Simulation summary

- F-43m VFeSb(110) on P-4m2 HgCdTe2(100) [zincblende (110)]: r2SCAN+rVV10 separation work 1.49 J/m², minimum distance across the interface d<sub>min</sub> 2.45 angstrom, potential step due to the interface dipole -0.23 eV
- Fm-3m Pt(111) on P42/mbc SeO2(100): r2SCAN+rVV10 (remark: this method failed a lab check: work of separation) separation work 0.46 J/m²
- Ca<sub>2</sub>SnO<sub>4</sub> (101) [Pbam] on top of Ca<sub>3</sub>AsN (100) [Pnma]: r2SCAN+rVV10 separation work 1.72 J/m², minimum distance across the interface d<sub>min</sub> 2.08 angstrom, potential step due to the interface dipole 0.47 eV
- RuAl (110)/β-YF3-type YF<sub>3</sub> (010): r2SCAN+rVV10 (remark: this method failed a lab check: a work of adhesion's change between two substrates) ideal work of separation (W<sub>sep</sub>) 0.50 J/m², work of adhesion (capped at twice the metal surface energy) 0.50 J/m², contact angle (CA) 144 °